First-principles data

formula  symmetry  system  observed  functional  remark  result
Pd4Ag (001) surface  #71  13.8 Å film  -  PBEsol  -  N(E) within ~0.2 eV of EF 1.800 states/eV per atom
Nb6WPt  I4/mmm  -  -  HSE06  doubtful: it includes the strain energy of another functional's geometry  heat of formation -0.19 eV/atom
Ti2AlC  #166  neutral V_{Ti}, 28-atom cell, from the pure elements  -  PET-OMAD-S (machine-learned potential)  -  formation energy 5.03 eV
Rh2Ni3  -  (001) film, about 13 Å thick ({110} on the underlying cubic axes), with Co for the outermost Ni  -  PBEsol+DMFT  -  largest local d moment surviving at long times in the paramagnet 1.446 μB; max. d-shell μ_inst 1.860 μB; quasi-particle mass in units of the bare band mass 2.512
InAl5P4Sb2  #156  Ga_{Al} (site 1 of 5), 1 in 15  -  PBEsol  -  substitution energy 0.39 eV
SrCuScN  #129  -  -  HSE06  -  calculated electronic band gap 0.00 eV
CuBC4N4  P-43m  V substituting for Cu, 1 in 4  -  HSE12s  -  total spin magnetic moment of the cell 4 μB; maximum site-projected spin moment 2.659 μB
PbMn2I6  #12  -  -  r2SCAN+D3(BJ)  -  hole effective mass (harmonic mean over directions) 0.919 m_e; maximum site-projected spin moment 4.648 μB
GeSbTe3  -  2D slab  -  v2-sregTM  -  N(E) within ~0.4 eV of EF 0.490 states/eV per atom
RbKCl4  #2  -  -  PBEsol  -  KCl2–RbCl2 mixing energy (C2/m endmembers as reference) 3.862 meV per atom
ilmenite CdSnO3  R-3  Si substituting for Sn, 1 in 8  undoped CdSnO3 (ilmenite, R-3): band gap = 3.07 eV  PBEsol  -  calculated largest Eg near the Fermi energy 1.102 eV; calculated HOMO-LUMO gap 1.102 eV
RuSn (110) surface  #221  18.1 Å film  -  HSE06  doubtful: the k-mesh, or the interpolation on it, may be too coarse  work function Φ 4.75 eV
LaAuO  #166  -  -  SCAN+rVV10  -  hole effective mass (harmonic mean over directions) 1.095 m_e
europium dicarbide (100) surface  #139  3.8 Å film  -  r²SCAN  -  surface formation energy 0.89 J/m^2
Zr5Sn3  #193  Al_{Sn}, 1 in 12  -  PBEsol  -  substitution energy 0.63 eV
Ca3PdZn8  #12  Na_{Ca} (16-fold site), 1 in 9  -  r²SCAN  -  unit-cell parameter a 9.287 Å; lattice constant b 5.355 Å; cell length c 9.211 Å; avg. dopant–NN distance (16 neighbors) 3.215 Å; lattice volume change on a per-atom basis -0.645 %